[PBEsol on HSE06 geometries] monoclinic zirconia (space group P21/c), pair made of niobium incorporated on the zirconium sublattice and scandium incorporated on the zirconium sublattice, charge +1, spin 1/2, about C1 symmetry, nucleus: Zr with 7 O at 2.04 to 2.27 Å, 2.18 Å from the atom with the most spin (remark: a lower, rearranged state exists; the sign means little, as η is near 1): ⁹¹Zr quadrupole coupling constant CQ = 8.70 MHz